Computed values

La₈RuIrPt₂ (space group P2/m, monoclinic) by vdW-DF-cx -> DOS within ~0.4 eV of E_F 0.992 states/eV per atom
Ti₄Co₇Ge₆ (space group Im-3m, cubic), Re_Ti defect, 1 in 8 by r2SCAN+SOC -> DOS within ~0.4 eV of E_F 0.754 states/eV per atom
HfTaNb₄N₆ (space group P-6m2, hexagonal) by r2SCAN+SOC -> DOS within ~0.4 eV of E_F 0.230 states/eV per atom
Hf₄RhCu (space group P4/mmm, tetragonal), Ag_Cu defect, 1 in 4 by GGA-PBEsol -> DOS within ~0.4 eV of E_F 0.671 states/eV per atom
LuB2C (space group Pbam), N substituting for C, 1 in 8 by MS1 -> DOS within ~0.4 eV of E_F 0.181 states/eV per atom
YNiCuZn (space group R3m), neutral Zn vacancy, 32-atom cell by HISS -> DOS within ~0.4 eV of E_F 0.407 states/eV per atom
Si₆CGe₅ (space group Pm, monoclinic), As_Ge defect (site 2 of 5), 1 in 20 by vdW-DF2 -> DOS within ~0.4 eV of E_F 0.081 states/eV per atom
MgIrP (space group Pnma, orthorhombic) by r2SCAN+SOC -> DOS within ~0.4 eV of E_F 0.293 states/eV per atom
Ti₅V₃Al₂N₆ (space group P3m1, trigonal), Hf_Ti defect (site 3 of 5), 5% Hf by HSE (remark: doubtful: differences from other cells or methods may come from unequal k-meshes, smearings or other settings) -> DOS within ~0.4 eV of E_F 0.340 states/eV per atom
Y₂PdAu₃Ga₄ (space group P-4m2, tetragonal) by MS-B86bl -> DOS within ~0.4 eV of E_F 0.450 states/eV per atom
B8 AlP by GGA-PBEsol -> DOS within ~0.4 eV of E_F 0.195 states/eV per atom
A15 Nb₃Pt by r2SCAN+rVV10 -> DOS within ~0.4 eV of E_F 1.050 states/eV per atom
Yb₂SnGe₂ (space group P4/mbm, tetragonal) by r²SCAN (remark: doubtful: the average over energy may be far from the value at the Fermi level itself, and can even change the other way) -> DOS within ~0.4 eV of E_F 4.247 states/eV per atom
TaWV₂S₈ (space group P3m1, trigonal), W_V⁰ defect (site 2 of 2), 36-atom cell by r2SCAN+D3(BJ) -> DOS within ~0.4 eV of E_F 0.336 states/eV per atom, spin polarization P close to the Fermi level -25.86 %, net spin magnetic moment per cell 4.475 μB, largest atomic spin magnetic moment 0.980 μB
Ti₉VSi₆ (space group P312, trigonal), v_Ti⁰ defect (site 2 of 4), 32-atom cell by GGA-PBEsol -> DOS within ~0.4 eV of E_F 0.706 states/eV per atom
Ta₂Si (space group I4/mcm, tetragonal), Cd_Si defect, 1 in 8 by HSE -> DOS within ~0.4 eV of E_F 0.445 states/eV per atom
L12 TiPt₃ (space group Pm-3m, cubic), W_Ti defect, 1 in 8 by r²SCAN (remark: doubtful) -> DOS within ~0.4 eV of E_F 0.864 states/eV per atom
BaPdZn₂ (space group R3m, rhombohedral) by r2SCAN+SOC -> DOS within ~0.4 eV of E_F 0.512 states/eV per atom
Ca₂MgCu₃As₄ (space group P-4m2, tetragonal), Ni_Cu defect (4-fold site), 1 in 12 by r2SCAN+rVV10 -> DOS within ~0.4 eV of E_F 0.202 states/eV per atom
Ir2NiGa (space group Fm-3m), Pt substituting for Ir, 1 in 16 by optB88-vdW -> DOS within ~0.4 eV of E_F 1.009 states/eV per atom, spin polarization P close to the Fermi level -19.73 %, net spin magnetic moment per cell 10.75 μB, largest atomic spin magnetic moment 0.711 μB
Mo₄Co₃ (space group Cmmm, orthorhombic) by LDA -> DOS within ~0.4 eV of E_F 1.119 states/eV per atom
Mg₂TaPd₉ (space group P4/mmm, tetragonal) by r2SCAN-L -> DOS within ~0.4 eV of E_F 0.691 states/eV per atom
V6WGe (space group Amm2) by r²SCAN -> DOS within ~0.4 eV of E_F 0.980 states/eV per atom
Ag₃Zn₄Al₄ (space group P-1, triclinic) by HSE -> DOS within ~0.4 eV of E_F 0.257 states/eV per atom
Sc₄IrZn₃ (space group P4/mmm, tetragonal), V_Zn⁰ defect (site 1 of 3), 32-atom cell by r2SCAN+rVV10+SOC -> DOS within ~0.4 eV of E_F 0.588 states/eV per atom
Bi₂AsSe (space group R-3m, rhombohedral), As_Bi⁰ defect, 28-atom cell by HSE -> DOS within ~0.4 eV of E_F 0.420 states/eV per atom
SrAuSbSe₃ (space group P2₁/m, monoclinic), La_Sr defect, 1 in 4 by r²SCAN -> DOS within ~0.4 eV of E_F 0.150 states/eV per atom
α-Cr, Co_Cr defect, 12.5% Co by vdW-DF-C09 (remark: doubtful) -> DOS within ~0.4 eV of E_F 0.749 states/eV per atom, spin polarization P close to the Fermi level 20.03 %, net spin magnetic moment per cell 2.657 μB, largest atomic spin magnetic moment 1.061 μB
Al₄Ta₂C₅ (space group C2/m, monoclinic) by rev-vdW-DF2 -> DOS within ~0.4 eV of E_F 0.153 states/eV per atom
Ca2LaAl9 (space group R-3m), Sr substituting for Ca, 1 in 8 by GGA-PBEsol -> DOS within ~0.4 eV of E_F 0.447 states/eV per atom
TaNb2SiC4 (space group P3m1), B substituting for C (next to 3 Nb and 1 Si), 1 in 16 by HSE -> DOS within ~0.4 eV of E_F 0.302 states/eV per atom
Zr₃NbAl₂C₂ (space group P3m1, trigonal), Nb_Zr⁰ defect (site 1 of 3), 32-atom cell by HISS -> DOS within ~0.4 eV of E_F 0.262 states/eV per atom